First-principles data

With DFT-r2SCAN, we obtain for the F<sub>N</sub>-In<sub>Ga</sub> associate in wurtzite gallium nitride (in its lowest form at each charge) (remark: not checked against measurements) a lowest eigenvalue of the elastic dipole tensor in charge state 0 (positive for lattice expansion) of 7.2 eV, a P<sub>2</sub> (q = 0), elastic dipole tensor eigenvalue with P<sub>1</sub> ≤ P<sub>2</sub> ≤ P<sub>3</sub> (positive for expansion) of 15.5 eV and a largest principal value of the elastic dipole tensor in charge state 0 (positive for lattice expansion) of 18.1 eV. Calculations on the reaction 3 WO2Cl2(g) + 2 CH3CH2I(g) → W(s) + 2 WOCl3(g) + 4 CO(g) + 4 H2(g) + 2 HI(g) with ωB97M(2) with measured sublimation enthalpies (remark: the same calculation in ωB97M-V missed its lab check) yield a reaction enthalpy ΔH at T = 298 K of 8.21 eV. With DFT-r2SCAN, we obtain for N<sub>i</sub> in titanium disilicide (TiSi<sub>2</sub>) [Cmcm] (most stable site, N next to 3 Si and 2 Ti) a Bader charge on N of -2.33 e and a QTAIM atomic basin volume of N of 11.4 Å³. Calculations on the In<sub>Ge</sub>-P<sub>Ge</sub> associate in diamond-cubic germanium [Fd-3m] (at the measured lattice, charge 0, C3v symmetry, atom: the defect's P, with 3 Ge and 1 In as neighbours) with DFT-r2SCAN yield an Einstein wavenumber ν̃_E in the stiffest direction with the remaining atoms held fixed of 315 cm^-1, an Einstein wavenumber along the intermediate principal axis (all other atoms fixed) of 315 cm^-1 and a lowest principal Einstein frequency of the atom with the rest of the lattice held fixed of 313 cm^-1. With B2GP-PLYP-D3(BJ)//ωB97X-D3(BJ), we obtain for gaseous ScCp2H (name: bis(cyclopentadienyl)hydridoscandium) (remark: not checked against measurements) an IP_vert of 8.38 eV, an ionization energy (adiabatic, cation rearranged) of 7.02 eV, an AEA of 0.18 eV and an anion vertical detachment energy of 0.22 eV. Calculations on SiH(NMe2)3 adsorbed on a free monolayer of WSe2 (coverage 0.66 per nm², intact) with ωB97M-V//r2SCAN+rVV10 (remark: not checked against measurements) yield an electronic adsorption energy ΔE<sub>ads</sub>, exothermic negative of -0.74 eV. With r2SCAN with semicore states, we obtain for an In atom (bonded to 6 O at 2.13 to 2.28 Å) (the lower in coupling of 2 such) in a-InZnO (In:Zn = 5:1) (defect-free, quenched sample 5) (remark: such values missed their lab check, which had only other elements; a learned potential made the glass) a C_Q(¹¹⁵In) of 62 MHz. With DFT-HSE06, we obtain for the Be<sub>Al</sub>-Zn<sub>Al</sub> associate in wurtzite aluminum nitride [P6<sub>3</sub>mc] (charge -1, spin 1/2, about Cs symmetry, nucleus: Be with 4 N at 1.80 to 1.84 Å, part of the defect, 1.81 Å from the atom with the most spin) a smallest-magnitude principal ⁹Be hyperfine value of 2.31 MHz, an intermediate-magnitude principal ⁹Be hyperfine value of 4.55 MHz and a ⁹Be hyperfine tensor principal value of greatest absolute size of 5.28 MHz. With HSE06 on r2SCAN geometries, we obtain for an O atom (bonded to 4 Zn; 3.96 Å from the defect) at interstitial H (charge -1; as H on metal; nearest metals Zn at 1.7 Å, Zn at 1.8 Å, Zn at 2.8 Å, Zn at 3.3 Å and Zn at 3.4 Å) in a-GaZnO (Ga:Zn = 1:5) (remark: such values missed their lab check; a learned potential made the glass; usually not the lowest form at this charge) an electric quadrupole coupling constant C_Q of the O-17 nucleus of -2.38 MHz. Calculations on an N atom (in C6H16HfN2; bonded to 2 C and Hf, and to Ga of the surface) of the adsorbed product of the step O-H* + O-Hf(NEtMe)3* → (O)2Hf(NEtMe)2* + HNEtMe (earlier: Hf(NEtMe)4 binds at O-H and loses NEtMe as HNEtMe) on amorphous InGaZnO<sub>4</sub> surface with OH at an areal density of 6.9 nm⁻² (coverage 0.86 per nm²) with PBEsol ΔSCF on r2SCAN+rVV10 geometries (remark: its lab check passed, but had no case like this; one small patch, and a learned potential made the glass; the surface is metastable, as it has a lower form; the product may have lower forms) yield a N 1s binding energy (referenced to the vacuum level of the adsorbate-free surface, calibrated to one measured line) of 403.89 eV. Calculations on the gas-phase silylation In(CH3)3 + Si2Cl6 → In(SiCl3)(CH3)2 + SiCl3CH3 with transition-state theory with Eckart tunneling on ωB97M-V//ωB97X-D3(BJ) (remark: not checked against measurements; a lower saddle may exist) yield a log10(k<sub>∞</sub>/k<sub>coll</sub>) at 100 °C of -19.4, a log10(k<sub>∞</sub>/k<sub>coll</sub>) at 200 °C of -16.7, a log10(k<sub>∞</sub>/k<sub>coll</sub>) at 300 °C of -15.0 and a log10(k<sub>∞</sub>/k<sub>coll</sub>) at 400 °C of -13.7. With harmonic transition-state theory on r2SCAN+rVV10//rev-vdW-DF2, we obtain for the dissociation of adsorbed SiI<sub>2</sub>OCH<sub>3</sub> into adsorbed SiIOCH<sub>3</sub> and adsorbed I on the Si-terminated (021) surface of ZrSi<sub>2</sub> (c < a < b setting) (remark: the same calculation in rev-vdW-DF2 missed its lab check on barriers) a 200 °C forward rate constant, log10(k/s⁻¹) of 10.8, a 300 °C forward rate constant, log10(k/s⁻¹) of 11.2, a 400 °C forward rate constant, log10(k/s⁻¹) of 11.5 and a log10 of the reverse rate constant in s⁻¹ at 300 °C, per site at unit coverages of 4.0. With DFT-r2SCAN, we obtain for an O atom (bonded to 2 In and 1 Ga; 3.19 Å from the defect) at an O vacancy holding two H (charge +2; as one H on metal and a hydroxyl; the missing O was bonded to 2 In and 2 Ga; nearest metals Ga at 1.9 Å, In at 2.2 Å, In at 2.3 Å, Ga at 3.3 Å and Ga at 3.5 Å) in a-InGaO (In:Ga = 2:1) (remark: such values missed their lab check; a learned potential made the glass) an electric quadrupole coupling constant C_Q of the O-17 nucleus of 3.88 MHz and a quadrupolar asymmetry of 0.42. Calculations on the band of the O-H stretch of weakly hydrogen-bonded OH bonded to Si (the lower in wavenumber of 2 such; one mode per cell) at the reacting site after the step O-H* + BCl3 → O-BCl2* + HCl on α-cristobalite SiO2(101) with 4.9 single silanols per nm² (1.6 nm² cell) with DFT-PBEsol (remark: not checked against measurements; the product may have lower forms; rough, from few k-points) yield an absolute IR intensity A per cell (E ∥ surface, both directions summed) of 810 km/mol. Calculations on an O atom (bonded to 3 In and 1 Ga; to 3 In without the defect; 3.20 Å from the defect) at interstitial H (charge -1; as a hydroxyl; nearest metals In at 2.6 Å, In at 2.6 Å, In at 2.9 Å, In at 3.2 Å and In at 3.5 Å) in amorphous In-Ga oxide (In:Ga = 3:1) with DFT-r2SCAN (remark: such values missed their lab check; a learned potential made the glass; metals trap two of the electrons, and in HSE06 such forms are almost never as stable as charge +1) yield an electric quadrupole coupling constant C_Q of the O-17 nucleus of 2.44 MHz and a quadrupolar asymmetry of 0.77. With CCSD(T)//ωB97X-D3(BJ), we obtain for the bimolecular gas-phase exchange MoH(O)<sub>2</sub>Br + BH<sub>3</sub> → MoH<sub>2</sub>(O)<sub>2</sub> + BH<sub>2</sub>Br (remark: not checked against measurements) a heat of reaction ΔH at 298 K of 70.8 kJ/mol. Calculations on Au migration by the interstitial mechanism in NbB2 [P6/mmm] with RPBE on r2SCAN geometries (remark: not checked against measurements) yield a ΔE (true interstitial − most stable form, on a host atom's site) of 4.44 eV. Calculations on an O atom (bonded to 1 In and 2 Ga at 1.84 to 2.11 Å) in amorphous In-Ga-Zn oxide (In:Ga:Zn = 1:4:1) (defect-free, quenched sample 4) with LAK on r2SCAN geometries (remark: such values missed their lab check; a learned potential made the glass) yield an electric quadrupole coupling constant C_Q of the O-17 nucleus of 5.81 MHz. Calculations on Si on Hf's site near the interface of monoclinic HfO2(001) on amorphous SiO2 (5.8 Å into the monoclinic HfO2 from interface 1, at a site bonded to 7 O, Fermi level at the VBM of monoclinic HfO2, against Si and hcp Hf) with DFT-HSE06 (remark: one site in one model; its depth differs with its charge; a hybrid's energy for a metal is a doubtful reference; not checked against measurements) yield a ΔE<sub>f</sub>, charge state +1 of 3.74 eV. Calculations on Mn-substituted ZnO (P63mc, Zn-site dopant fraction 2.78%, dopant concentration 1.2×10²¹ cm⁻³) (periodic array of neutral dopants, at the undoped r2SCAN lattice, no spin-orbit coupling) with LAK on r2SCAN geometries (remark: not checked against measurements) yield a calculated average energy of the lowest majority-spin Mn d gap state above the VB edge of 0.11 eV, a calculated bottom of the lowest majority-spin Mn d level in the gap (above the valence band edge) of 0.07 eV, a calculated top of the lowest majority-spin Mn-d gap state relative to the VBM of 0.15 eV, a filling of the lowest majority-spin Mn d level in the gap of 100 % and a share on Mn of the lowest majority-spin Mn d level in the gap of 66 %. Calculations on intact adsorbed AlMe3 on bare m-HfO<sub>2</sub>(001) surface (coverage 0.95 per nm²) with r2SCAN on r2SCAN+rVV10 geometries (remark: the surface is metastable, as it has a lower form; at best metastable, as a reacted form is lower) yield a ΔE<sub>vac</sub> (adsorbate-covered minus adsorbate-free surface) of -0.04 eV. Calculations on NF3 adsorbed on Si(110), with one H on each top Si atom (coverage 0.80 per nm², reacted: split into NHF2 (with H from the surface, unbound) and F (on Si), 1 F-N bond opened) with RPBE-D3//r2SCAN+rVV10 (remark: not checked against measurements; other products may be lower) yield an energy change on reactive adsorption of the gas-phase molecule (negative if exothermic) of -3.04 eV. With r2SCAN+rVV10 + transition-state theory with a kT/h prefactor, we obtain for a regular Ga-O bond near the interface of Al2O3 on GaN(0001) (0.1 Å into the amorphous Al2O3 from interface 1, the Ga face, (0001), of GaN against Al2O3, total charge 0, reaction: among the atoms of Ga-O + HF, a step that breaks Ga-O, Al-F, O-H and Al-F and forms Ga-F, O-H, O-Al and O-Al) (remark: one path at one site in one model; a more direct path may be much lower; not checked against measurements) a log10 of the forward rate constant (s⁻¹) from the ZPE-corrected barrier at 125 °C of -11.4, a log10 of the forward rate constant (s⁻¹) from the ZPE-corrected barrier at 400 °C of -1.2, a log10 of the reverse-reaction rate per second with zero-point vibrational energy correction, 125 °C of 5.5 and a log10 of the reverse-reaction rate per second with zero-point vibrational energy correction, 400 °C of 8.8. With optB88-vdW//rev-vdW-DF2, we obtain for Mo(N(CH<sub>3</sub>)<sub>2</sub>)3 on Mo(321) with 13.2 O atoms per nm² preadsorbed (1.67 nm² cell) (remark: the same calculation in rev-vdW-DF2 missed its lab check on clean surfaces; the layer has a lower arrangement that the search missed) a ΔE<sub>f</sub> [Mo(s), CH<sub>4</sub>(g), NH<sub>3</sub>(g), H<sub>2</sub>(g) reference] of 2.54 eV.